r2SCAN+rVV10 run on CpZr(NMe2)3 adsorbed on clean Ru(0001), associative (non-dissociative) adsorption at 0.99 nm⁻² (remark: partly dissociated, with a bond stretched by over 18%) finished: shortest adsorbate–surface Zr–Ru distance = 2.74 Å, shortest adsorbate–surface C–Ru distance = 2.12 Å, largest-magnitude change in Zr-C bond length on adsorption (signed) = 2.256 Å, largest C-C bond length change upon adsorption = 0.088 Å, largest-magnitude change in Zr-N bond length on adsorption (signed) = 0.079 Å